Simulation summary

Y₅Ga₂Sn (space group Fmmm, no. 69), neutral tin vacancy defect (VSn), 32-atom host supercell by DFT-r2SCAN => density of states within about 0.4 eV of the Fermi level 0.965 states/eV per atom
Mn₂CoNi₉ (space group P4/mmm, no. 123) by r2SCAN+rVV10 => density of states within about 0.4 eV of the Fermi level 0.725 states/eV per atom, spin polarisation near the Fermi level -56.46 %, largest spin moment on one atom 3.642 μB
HfTa₃C₂ (space group P3̄m1, no. 164), titanium at the hafnium position (TiHf), 1/6 substitution by DFT-PBEsol => density of states within about 0.4 eV of the Fermi level 0.538 states/eV per atom
HfZrTi2N4 (space group P4mm), Nb substituting for Ti (site 2 of 2), 1 in 8 by TM => density of states within about 0.4 eV of the Fermi level 0.388 states/eV per atom